InSbS4 (No. 10) (-1% uniaxial strain along [010]) was studied in r2SCAN0, where its calculated smallest valence-to-conduction band gap at the same k-point equals 2.477 eV. Within vdW-DF-cx, Mg2Zn3Al (R-3m) is found to have a calculated band gap of 0.00 eV.